Computed values

crystal, system, functional, QTAIM atomic charge of Cu in the ground state [e]
ZB GaAs, "copper substitutional on gallium adjacent to a nitrogen substitutional on arsenic, charge -2, atom: Cu with 1 N at 2.10 Å and 3 As at 2.46 to 2.47 Å, part of the defect", DFT-r2SCAN, 0.35